{"compound": "BMgN3Sr2", "space_group": "#123", "method": "PBEsol", "formation energy from the elements [eV/atom]": -0.85}
{"compound": "NbCrPt6", "space_group": "P4/mmm", "method": "LDA", "remark": "doubtful: it includes the strain energy of another functional's geometry", "formation energy from the elements [eV/atom]": -0.44}
{"compound": "AsGaSiSr2", "space_group": "#11", "method": "PBEsol", "formation energy from the elements [eV/atom]": -0.62}
{"compound": "BaHO2V", "space_group": "#123", "method": "N12", "remark": "doubtful: it includes the strain energy of another functional's geometry", "formation energy from the elements [eV/atom]": -1.85}
{"compound": "NaSnH (sodium tin hydride)", "space_group": "#11", "method": "r2SCAN", "formation energy from the elements [eV/atom]": -0.16}
{"compound": "TiRuNiSi3 (titanium ruthenium nickel silicide)", "space_group": "#160", "method": "PBEsol", "formation energy from the elements [eV/atom]": -0.52}
{"compound": "AlSbSe2Te", "space_group": "#156", "method": "r2SCAN+D3(BJ)", "formation energy from the elements [eV/atom]": -0.50}
{"compound": "Hf3Si2 (hafnium silicide)", "space_group": "#127", "method": "PBEsol", "formation energy from the elements [eV/atom]": -0.87}